Calculations on the reaction HfH(NH2)(Cp)* → HfH(NH2)* + (Cp)* on Hf/N-terminated HfN(100) with rev-vdW-DF2 (remark: this method puts whole depositions too far uphill) yield a reaction energy with each species adsorbed separately of 0.91 eV.

Calculations on an isolated slab with 6 metal-atom layers built from bulk ferroelectric Pca21 ZrO2 in the (001) orientation (polar axis c, 1×2 cell, with 2 × (OH⁻ added on the positive face and H⁺ added on the negative face), doped with 2 Y for Zr and 1 O vacancy per 53 Å² cell, dopants in the outermost cation layer at the polarization's positive face) with r2SCAN+rVV10 (remark: not checked against measurements; includes a lasting rearrangement of the host; sensitive to the arrangement of H; the k-mesh can miss a band edge) yield an ionization energy (IE) of the surface toward which the polarization points of 6.65 eV, an ionization energy of the negative polar surface of 5.54 eV, an EA (positive polar face) of 2.82 eV, an electron affinity of the negative polar surface of 1.70 eV and a theoretical bandgap (counting any surface states) of 3.84 eV.